[HISS] Sb substituting for the Si atom at a dangling-bond site (three C back bonds) near the interface between SiO2 and the polar faces of 4H-SiC, depth 0.8 Å in the 4H-SiC, SiO2 on Si-face (0001), interface 1 (remark: one site in one model; not checked against measurements): passivation reaction energy (negative if exothermic) exchanging atoms with rhombohedral Sb and Si (Fermi level at mid-gap of 4H-SiC) = 1.08 eV